{"compound": "silyl-transfer reaction Co(CH₂CHCH₂)(CO)₃ + SiH₄ → Co(SiH₃)(CO)₃ + CH₃CHCH₂ in the gas phase", "method": "PBE0-D3(BJ)//ωB97X-D3(BJ)", "remark": "not checked against measurements", "heat of reaction ΔH at 298 K [kJ mol⁻¹]": 25.7}
{"compound": "CH₂OH on CH₂CHCH₂/Rh(111) at a precoverage of 3.0 CH₂CHCH₂/nm²", "system": "1.01 nm² cell", "method": "r2SCAN+rVV10//rev-vdW-DF2", "remark": "the same calculation in rev-vdW-DF2 missed its lab check on clean surfaces; the slab's lower magnetic state isn't used", "formation energy (gas-phase references: CH₄, H₂O, H₂) [eV]": 1.06, "coverage-induced change in adsorption energy from the clean surface (positive if weaker) [eV]": 0.19}
{"compound": "polar Pca2₁ phase of Hf₀.₅Zr₀.₅O₂ with 3.12 cat.% Lu and 3.12 cat.% Ta", "system": "stress-free, one quasi-random Hf15Zr15LuTaO64 cell, single domain, axis 1 the long one and 3 along the polarization as counted from fluorite", "method": "LDA", "remark": "not checked against measurements", "piezoelectric coefficient d33 [pm/V]": -3.0, "piezoelectric coefficient d31 [pm/V]": -1.3, "piezoelectric coefficient d32 [pm/V]": -2.2, "piezoelectric coefficient d15 [pm/V]": -1.8, "piezoelectric coefficient d24 [pm/V]": 8.2, "piezoelectric strain coefficient d33,f of a laterally clamped film, along c [pm/V]": -4.18}
{"compound": "bare Pt(111)", "system": "tetrakis(dimethylamido)hafnium adsorbed on a full inhibitor layer of acetylacetone (enol) (bound by Hacac → C5H7O2* + ½ H2; 2.4 per nm²), less one molecule per cell,, 1.67 nm² cell", "method": "transition-state theory on r2SCAN+rVV10", "remark": "not checked against measurements; with estimated vibrations", "Arrhenius desorption activation energy of the intact molecule at 250 °C [eV]": 1.22, "log₁₀ of the Arrhenius prefactor for desorption of the intact molecule, in s⁻¹, at 250 °C": 19.1, "common logarithm of k_des in s⁻¹ for the molecularly adsorbed species leaving intact at 150 °C": 4.5, "common logarithm of k_des in s⁻¹ for the molecularly adsorbed species leaving intact at 250 °C": 7.3, "common logarithm of k_des in s⁻¹ for the molecularly adsorbed species leaving intact at 350 °C": 9.2}
{"compound": "the gas-phase dissociative ionization e⁻ + GeMe3(NEtMe) → GeMe2(NEtMe) + CH3⁺ + 2 e⁻", "method": "B2GP-PLYP-D3(BJ)//ωB97X-D3(BJ)", "remark": "not checked against measurements", "0 K thermochemical threshold energy [eV]": 13.00}
{"compound": "RuSi", "space_group": "Pm-3m", "system": "free-standing 1.09 nm thick (111) film, 13 atomic layers, both faces Si-terminated", "method": "r2SCAN", "remark": "this method missed its lab check on elements' work functions", "work function Φ [eV]": 5.19}
{"compound": "B/P co-doped amorphous silica (3 B and 2 P per 14 Si, Si₂₈B₆P₄O₇₅ supercell)", "system": "reaction P=O + NH3 → P(NH2)-OH of one molecule with one P=O bond, at one 1.46 Å bond picked for a low product, with the attacked P bonded to 4 O, and the double bond's O to 1 P", "method": "r2SCAN+rVV10", "remark": "the glass is a bond-switching model; other bonds change too", "zero-point energy correction to the pre-reaction complex energy (relative to the free gas and the empty glass) [eV]": 0.20, "ZPE(products) − ZPE(free reactant molecule) − ZPE(empty glass) [eV]": 0.12}
{"compound": "gaseous B(OMe)", "system": "name: methoxoboron", "method": "binary-encounter-Bethe (BEB) theory on Hartree-Fock orbitals with an ωB97M-V threshold", "remark": "not checked against measurements", "total electron-impact ionization cross section at 70 eV [Å²]": 5.91, "total electron-impact ionization cross section at 100 eV [Å²]": 5.83, "total electron-impact ionization cross section at 200 eV [Å²]": 4.72, "total electron-impact ionization cross section at 500 eV [Å²]": 2.82, "total electron-impact ionization cross section at 1000 eV [Å²]": 1.72}
{"compound": "Si-site-doped SiGe (F-43m) with 7.3×10²⁰ Bi atoms per cm³ (3.12% of that sublattice)", "system": "ordered alloy, periodic array of neutral dopants, at the undoped r2SCAN lattice, no spin-orbit coupling", "method": "TASK on r2SCAN geometries", "remark": "the same calculation in HSE06 missed its lab check", "calculated band-gap change ΔEg for jellium electron doping of the pure host to the same carrier concentration [eV]": -0.025, "m*e,opt of the undoped host at matched carrier density with jellium compensation [m₀]": 0.352, "unscreened plasma energy Ep of the undoped host with an equal conduction-electron density on a uniform positive background [eV]": 1.69}
{"compound": "gaseous WH3", "system": "name: tungsten trihydride", "method": "r2SCAN-D4//ωB97X-D3(BJ)", "remark": "not checked against measurements", "vertical ionization energy [eV]": 8.73, "vertical electron affinity EA_v [eV]": 0.50, "electron affinity (adiabatic) [eV]": 0.84, "anion vertical electron detachment energy (VEDE) [eV]": 1.51}
{"compound": "α-cristobalite SiO2(101) with 4.9 single silanols per nm²", "system": "etch step (*O)3Si(OH) + FNO(g) → (*O)3SiF + OH(NO)(g) (FNO replacing OH), 1.63 nm² cell", "method": "transition-state theory on ωB97M-V//r2SCAN+rVV10 with a CCSD(T) cluster correction", "remark": "r2SCAN+rVV10 missed its lab check on barriers; a lower path may exist", "log10(rate/s⁻¹) per free site, from the gas at 1 Torr and 25 °C": -7.0, "log10(rate/s⁻¹) per free site, from the gas at 1 Torr and 250 °C": -3.6, "log10(rate/s⁻¹) per free site, from the gas at 1 Torr and 600 °C": -1.7, "log10 k_ads→TS (s⁻¹) at 25 °C, adsorbed state as reactant": -2.4, "log10 k_ads→TS (s⁻¹) at 250 °C, adsorbed state as reactant": 3.7, "log10 k_ads→TS (s⁻¹) at 600 °C, adsorbed state as reactant": 6.9}
{"compound": "a-HfO₂-coated a-SiO₂", "system": "Si atom (bonded to 4 O at 1.59 to 1.71 Å; 2.1 Å from the defect's centre; 1.6 Å into the amorphous SiO2 from the interface) at an O vacancy (charge +2; 0.3 Å into the amorphous HfO2 from the interface) in a stack", "method": "HSE06 ΔSCF", "remark": "atoms' shifts narrowly missed their lab check; one small model of the interface; includes a wider rearrangement of the stack; atoms move off their sites; the frozen core made Si's shifts 12% too large in test molecules", "Si 2p chemical shift relative to the same atom in the absence of the defect [eV]": 1.89}
{"compound": "MgIr3Si7", "space_group": "R-3c", "system": "r2SCAN structure", "method": "PBEsol", "ballistic conductance per unit area across the (0001) plane [×10¹⁵ S/m²]": 0.282, "ballistic conductance per unit area across the (101̄0) plane [×10¹⁵ S/m²]": 0.281, "ballistic conductance per unit area across the (112̄0) plane [×10¹⁵ S/m²]": 0.280, "ballistic conductance per unit area across the (101̄1) plane [×10¹⁵ S/m²]": 0.286}
{"compound": "a-InGaZnO (In:Ga:Zn = 5:1:3)", "system": "In atom (neighbours O at 2.07, 2.18, 2.19, 2.29 and 2.47 Å; H at 1.83 Å; nearest metal Zn at 2.86 Å; 1.83 Å from the defect) at interstitial H (charge -1; as H on metal; nearest metals In at 1.8 Å, Zn at 1.9 Å, In at 2.3 Å, Ga at 2.5 Å and Zn at 3.4 Å)", "method": "r2SCAN ΔSCF", "remark": "not checked against measurements; a learned potential made the glass; usually not the lowest form at this charge; without the cell's charged background, about 0.2 eV higher per unit of positive charge", "In 3d core-level binding energy shift relative to the In average in the defect-free film [eV]": 0.02}
{"compound": "solid Zr(C14H18Si2)(NEt2)2 (C14H18Si2 has SMILES C[Si]1(C)c2ccc[c-]2[Si](C)(C)c2ccc[c-]21)", "system": "molecular crystal, space group P21/c, 4 formula units per primitive cell", "method": "r2SCAN-D4//rev-vdW-DF2", "remark": "the same calculation in rev-vdW-DF2 missed its lab check on differences between like compounds", "static sublimation energy without vibrational contributions [kJ mol⁻¹]": 125.3, "subl. enthalpy (298 K, ΔE_static − 2RT approximation) [kJ mol⁻¹]": 120.3, "D4 dispersion contribution to the static sublimation energy [kJ mol⁻¹]": 91.7}
{"compound": "Ru(0001)-(2×2) with 0.25 ML of O in hcp sites", "system": "Cl atom (bonded to Mo; one of 2 alike) of intact adsorbed MoOCl4, coverage 0.99 per nm²", "method": "RPBE ΔSCF on r2SCAN+rVV10 geometries", "remark": "its lab check passed, but had no case like this; at best metastable, as a reacted form is lower", "chlorine 2p3/2 electron binding energy below the Fermi level after calibration against a single experimental peak [eV]": 197.61}
{"compound": "the gas-phase ion-pair formation e⁻ + Sn(iPr)(NMe2)3 → Sn(iPr)(NMe2)2⁺ + NMe2⁻ + e⁻", "method": "ωB97M-V//ωB97X-D3(BJ)", "remark": "not checked against measurements", "0 K thermochemical threshold energy [eV]": 8.04}
{"compound": "a-InGaZnO (In:Ga:Zn = 2:3:1)", "system": "O atom (neighbours Ga at 1.90 Å (which has 5 O), Ga at 2.01 Å (5 O), In at 2.17 Å (6 O), Ga at 2.19 Å (5 O); 2.4 Å from the defect) at an O vacancy (charge +2; the missing O was bonded to 1 In and 2 Ga; nearest metals In at 2.1 Å, Ga at 2.3 Å, Ga at 2.5 Å, Ga at 2.6 Å and Ga at 3.5 Å)", "method": "r2SCAN", "remark": "such values missed their lab check; a learned potential made the glass", "¹⁷O C_Q [MHz]": 4.31, "quadrupole asymmetry parameter η": 0.18}
{"compound": "initially bare monoclinic ZrO2(-111), after replacing 6.8 O per nm² by 2 Cl each", "system": "1.33 nm² cell", "method": "r2SCAN+rVV10", "remark": "a rebuilt layer, which a real surface needn't reach; from a provisional projection", "mean ICOHP per Cl-Zr bond, added Cl with 2 Zr neighbors [eV]": -3.15, "mean ICOBI per Cl–Zr bond, added Cl with 2 Zr neighbors": 0.50}
{"compound": "coherently strained Ag on Re(0001)", "system": "2 monolayers", "method": "r2SCAN+rVV10", "WF [eV]": 4.62, "shortest interfacial bond length to substrate Re [Å]": 2.91, "mean Bader charge per first-layer atom [e]": -0.03, "surface-layer spin moment per atom, magnitude, from Hirshfeld analysis [μB]": 0.00, "first moment of the top layer's d-projected DOS relative to EF [eV]": -4.55}
{"compound": "the transition state of the gas-phase protolysis Al(CH3CH(CH3)O)(CH3)2 + HCOOH → Al(CH3CH(CH3)O)(HCOO)(CH3) + CH4", "system": "singlet path", "method": "ωB97X-D3(BJ)", "absolute value of the imaginary frequency [1/cm]": 854, "sum of Hirshfeld charges on the atoms of the first reactant [e]": -0.06}
{"compound": "Al(CH₃CH(CH₂)CH₃)(CH₂CHCH₂) adspecies on the (110) surface of Al/Co-terminated CoAl", "method": "rev-vdW-DF2", "shortest adsorbate-to-substrate Al–Co bond distance [Å]": 2.27, "shortest bond between an Al atom of the adsorbate and an Al atom of the surface [Å]": 2.80, "shortest adsorbate-to-substrate C–Co bond distance [Å]": 2.05, "longest aluminum-carbon bond length in the adsorbate [Å]": 2.40, "longest C-C bond length in the adsorbate [Å]": 1.54}
{"compound": "gas-phase reaction NbCl5(AsH3) → NbCl5 + AsH3", "method": "ωB97M-V//PBE0-D3(BJ)", "remark": "not checked against measurements", "bond dissociation enthalpy at 298 K [kJ mol⁻¹]": 40.7, "Gibbs free energy of reaction at 298 K and 1 bar [kJ mol⁻¹]": -4, "Gibbs free energy of reaction at 500 K and 1 bar [kJ mol⁻¹]": -36, "Gibbs free energy of reaction at 700 K and 1 bar [kJ mol⁻¹]": -67}
{"compound": "CCCHCHCHO(a) → CHCHCHCC(a) + O(a) on the Cu(111) facet", "method": "rev-vdW-DF2", "remark": "this method missed its lab check", "activation barrier relative to the adsorbed reactant [eV]": 1.55}
{"compound": "(001)-oriented SrMoO₃/P4mm-BaTiO₃/SrMoO₃ heterostructure with MoO₂-terminated electrodes under short-circuit boundary conditions", "system": "17 cation planes thick, ending in BaO, cubic perovskite SrMoO3 strained to fit the film, abrupt single-domain model", "method": "r2SCAN+rVV10", "remark": "this method missed its lab check; carriers spilled into the film in r2SCAN+rVV10, so barriers and fields reflect a pinned band edge, not the interface; includes any change in the interface's bonding", "switching-induced shift of the electron injection barrier (P away from minus toward the electrode) [eV]": 0.56, "electron barrier for polarization away from the electrode minus that for polarization toward it, with the difference scaled to a thick film [eV]": 0.80, "screening length λ_eff [Å]": 0.104}
{"compound": "a free-standing (011) film of 8 cation layers cut from polar orthorhombic (Pca21) Hf0.5Zr0.5O2", "system": "polar axis c, Hf and Zr in alternate planes, 1×2 cell, with 3 × (F⁻ added on the positive face and O replaced by F on the negative face) per 75 Å² cell", "method": "LDA on r2SCAN+rVV10 geometries", "remark": "not checked against measurements; includes the effect of the field from its faces' net charge; rough, as the bare film leaves this phase", "energy change relative to the clean slab per surface charge pair added, with HF uptake and H₂O release (negative if favourable) [eV]": -2.197}
{"compound": "dissociative ionization of gaseous TiOBr₂ into TiOBr + Br⁺ + 2 e⁻ by electron impact", "method": "B2GP-PLYP-D3(BJ)//ωB97X-D3(BJ)", "remark": "not checked against measurements", "0 K thermochemical threshold energy [eV]": 15.75}
{"compound": "silyl-transfer reaction SiBr₄ + Si₂H₆ → SiH₃SiBr₃ + SiH₃Br in the gas phase", "method": "transition-state theory with Eckart tunneling on CCSD(T)//ωB97X-D3(BJ)", "remark": "not checked against measurements; its basis overbinds saddles with such heavy atoms, so the barrier is probably too low", "base-10 logarithm of the limiting high-pressure rate constant k∞ in cm³ molecule⁻¹ s⁻¹ at 100 °C": -52.1, "base-10 logarithm of the limiting high-pressure rate constant k∞ in cm³ molecule⁻¹ s⁻¹ at 200 °C": -44.1, "base-10 logarithm of the limiting high-pressure rate constant k∞ in cm³ molecule⁻¹ s⁻¹ at 300 °C": -38.8, "base-10 logarithm of the limiting high-pressure rate constant k∞ in cm³ molecule⁻¹ s⁻¹ at 400 °C": -35.0}
{"compound": "gas-phase reaction Al(CH3CH(CH3)O)Cl2 → AlCl2 + CH3CH(CH3)O", "method": "PBE0-D3(BJ)", "remark": "not checked against measurements", "ΔH_rxn at 298 K [kJ mol⁻¹]": 447.7, "entropy of reaction at 298 K and 1 bar [J/(mol K)]": 183}
{"compound": "2H-WSe₂", "system": "W-site La", "method": "HSE06", "remark": "not checked against measurements", "most positive stable charge [e]": 0.00}
{"compound": "a-InGaZnO (In:Ga:Zn = 1:3:2)", "system": "Ga atom (bonded to 4 O; 3.74 Å from the defect) at an O vacancy holding one H (charge +1; as H on metal; the missing O was bonded to 2 In and 1 Ga; nearest metals Ga at 1.8 Å, In at 2.1 Å, In at 2.2 Å, Ga at 3.1 Å and Ga at 3.2 Å)", "method": "LAK on r2SCAN geometries", "remark": "such values missed their lab check; a learned potential made the glass", "⁷¹Ga C_Q [MHz]": 15.6}
{"compound": "BN(C(CH₃)(NCH₃))(CH₃)* + H* formation from BHN(C(CH₃)(NCH₃))(CH₃)* on a (111)-oriented Ni surface", "method": "rev-vdW-DF2", "remark": "not checked against measurements", "reaction energy relative to isolated adsorbed species, without coadsorbate interactions [eV]": -0.39}